Simulation summary

In2GaAsSb2 [P-4m2, tetragonal]
functional: r²SCAN+SOC
formation energy per atom: -0.27 eV per atom

TaZr3CN3 [P4mm, tetragonal]
functional: r2SCAN
formation energy per atom: -1.52 eV per atom

Cs2CaMgI2Br4 [I4/mmm, tetragonal]
functional: r2SCAN
formation energy per atom: -2.04 eV per atom

SnWS4 [P2/m]
functional: BEEF-vdW
formation energy per atom: -0.44 eV per atom

VPd6In [P4/mmm, tetragonal]
functional: SCAN
remark: doubtful: it includes the strain energy of another functional's geometry
formation energy per atom: -0.41 eV per atom

Zr2S2SeTe [P3m1, trigonal]
functional: r²SCAN+D3(BJ)
formation energy per atom: -1.58 eV per atom

La2RuSe [P4/mmm, tetragonal]
functional: HSE06
formation energy per atom: -1.07 eV per atom

Au2AgAl [Cmmm, orthorhombic]
functional: PBEsol
formation energy per atom: -0.23 eV per atom

TiAgAl [Immm, orthorhombic]
functional: PBEsol
formation energy per atom: -0.19 eV per atom

LaRhSn3 [I4mm, tetragonal]
functional: rMS-RPBEl
formation energy per atom: -0.73 eV per atom

MgZrMn4 [F-43m, cubic]
functional: MACE-MPA-0 (machine-learned potential)
formation energy per atom: -0.07 eV per atom

Na2LiPb [F-43m, cubic]
functional: r²SCAN+rVV10
formation energy per atom: -0.22 eV per atom

Li2ZrI6 [R-3, rhombohedral]
functional: rVV10
formation energy per atom: -1.42 eV per atom

Ti2SnGeO8 [Cmmm, orthorhombic]
functional: PBEsol
formation energy per atom: -2.45 eV per atom

La2NiGa [R3m, rhombohedral]
functional: AM05
formation energy per atom: -0.40 eV per atom

ordered InP0.4As0.6 [R3m, rhombohedral]
functional: PBEsol
formation energy per atom: -0.19 eV per atom

ZrLiSi [P-6m2, hexagonal]
functional: r2SCAN
formation energy per atom: -0.45 eV per atom

ScTaAg8 [P4/m]
functional: PBEsol
formation energy per atom: 0.02 eV per atom

In4GaAl3Sb8 [I-4m2, tetragonal]
functional: r²SCAN+D4
remark: doubtful: it includes the strain energy of another functional's geometry
formation energy per atom: -0.21 eV per atom

ordered Sr0.75Ca0.25O [Pm-3m, cubic]
functional: MACE-MPA-0 (machine-learned potential)
formation energy per atom: -2.88 eV per atom

As2OSeS [P1, triclinic]
functional: HSE06+D3(BJ)
formation energy per atom: -0.46 eV per atom

Nb2Se5 [C2/m, monoclinic]
functional: LDA
remark: doubtful: it includes the strain energy of another functional's geometry
formation energy per atom: -0.32 eV per atom

CaO3 [Aea2, orthorhombic]
functional: r2SCAN
formation energy per atom: -1.54 eV per atom

ScPdPtZn [F-43m, cubic]
functional: PET-OMat-S (machine-learned potential)
formation energy per atom: -0.88 eV per atom

ordered W0.5Mo0.5Ru [Pmmm, orthorhombic]
functional: PET-OMAD-S (machine-learned potential)
formation energy per atom: 0.06 eV per atom

Hf3Te2 [I4/mmm, tetragonal]
functional: RPA@r²SCAN
formation energy per atom: -0.65 eV per atom

MgAgGaSe3 [Cm, monoclinic]
functional: PBEsol
formation energy per atom: -0.65 eV per atom

Ba2ScO3F [P4/nmm, tetragonal]
functional: r²SCAN+D3(BJ)-ATM
remark: doubtful: it includes the strain energy of another functional's geometry
formation energy per atom: -3.60 eV per atom

In3GaSbAs3 [P3m1, trigonal]
functional: optB88-vdW
formation energy per atom: -0.17 eV per atom

LaZr2Zn [P4/mmm, tetragonal]
functional: SevenNet-l3i5 (machine-learned potential)
formation energy per atom: -0.03 eV per atom

GaAl3SbAs3 [R3m]
functional: AM05
remark: doubtful: it includes the strain energy of another functional's geometry
formation energy per atom: -0.30 eV per atom

Mo3Se2Te4 [P3m1, trigonal]
functional: HSE06
remark: doubtful: it includes the strain energy of another functional's geometry
formation energy per atom: -0.44 eV per atom